First-principles data

Crystal & Symmetry & System & Theory & Remark & E_form [eV per atom] & experiment \\
\hline
HfWN2 & P-6 & - & PET-MAD-S 1.6 (machine-learned potential) & - & -1.1 & - \\
CSi2 & C2/m & - & LDA & doubtful: it includes the strain energy of another functional's geometry & 0.2 & - \\
monoclinic Pb2SnO3 (lead tin oxide) & P2_1/m, #11 & nanosheet, number of layers: 1 & LDA & - & -1.3 & - \\
trigonal Ta2ZnS4 (tantalum zinc sulfide) & P-3m1, #164 & - & PBE+D3(BJ) & - & -1.0 & - \\
AlGaP2 & Cm & - & PBE & doubtful: it includes the strain energy of another functional's geometry & -0.5 & - \\
Fe3NiP2 & Pmn21 & - & MACE-MPA-0 (machine-learned potential) & - & -0.5 & - \\
HfSiO4 & Cmmm & - & r2SCAN & - & -3.2 & HfSiO4 (hafnon (zircon structure), I41/amd): formation enthalpy -2050.6 kJ/mol, or -3.5422 eV/atom (298 K, drop solution calorimetry) \\
Al2InGaO6 & R3 & - & PBE & - & -2.3 & - \\
monoclinic Cl4 Hf3 N4 Zr1 & Cm, #8 & nanosheet, number of layers: 1 & PBE+D3(BJ) & - & -1.9 & - \\
orthorhombic Al1 B1 In6 N2 P6 & Imm2, #44 & - & PBE & - & -0.1 & - \\
rhombohedral In4AlP5 (indium aluminum phosphide) & R3m, #160 & - & PET-OMat-S (machine-learned potential) & - & -0.3 & - \\
orthorhombic RbCd3HgAs3 (rubidium cadmium mercury arsenide) & Pmm2, #25 & - & LAK & doubtful: it includes the strain energy of another functional's geometry & -0.2 & - \\
cubic O4 Si1 Ti1 & F-43m, #216 & - & r²SCAN+D3(BJ)-ATM & doubtful: it includes the strain energy of another functional's geometry & -3.1 & - \\
rhombohedral Cd1 Pb1 Se1 Te1 & R3m, #160 & - & LDA & - & -0.4 & - \\
orthorhombic Pd3RuPt2Si3 (palladium ruthenium platinum silicide) & Amm2, #38 & - & vdW-DF-C09 & doubtful: it includes the strain energy of another functional's geometry & -0.6 & - \\
Bi2Sb2Se3Te3 & C2/m & - & r²SCAN+D4 & doubtful: it includes the strain energy of another functional's geometry & -0.3 & - \\